{"formula": "PdAuIn2", "sg": "P4/mmm", "case": "Pt substituting for Pd, 1 in 8", "xc": "MACE-MPA-0 (machine-learned potential)", "ΔE_sub [eV]": 0.19}
{"formula": "Hf3S3Se2Te", "sg": "P3m1", "case": "Cl substituting for Te, 1 in 4", "xc": "rVV10", "ΔE_sub [eV]": -1.45}
{"formula": "PtAg3", "sg": "Pm-3m", "case": "Cd substituting for Ag, 1 in 24", "xc": "r²SCAN", "ΔE_sub [eV]": -0.74}
{"formula": "Zr3Se2Te4", "sg": "P-3m1", "case": "Sn_Zr center (next to 6 Te), 1 in 12", "xc": "PET-MAD-S 1.6 (machine-learned potential)", "remark": "doubtful: it includes the strain energy of another functional's geometry", "ΔE_sub [eV]": 2.96}
{"formula": "La3Ga3Al", "sg": "P-1", "case": "Sr substituting for La (next to 4 Al and 7 Ga), 1 in 12", "xc": "HSE06", "ΔE_sub [eV]": 0.71}
{"formula": "delafossite copper aluminum dioxide", "sg": "R-3m", "case": "As_O center, 1 in 14", "xc": "r²SCAN+D3(BJ)-ATM", "ΔE_sub [eV]": 8.99}
{"formula": "A15 Nb3Ir", "case": "Al_Ir center, 1 in 8", "xc": "PET-MAD-S 1.6 (machine-learned potential)", "ΔE_sub [eV]": 0.85}
{"formula": "CaIrO3 (calcium iridate)", "sg": "P6_322", "case": "Rh_Ir center, 1 in 6", "xc": "HSE06", "ΔE_sub [eV]": -0.57}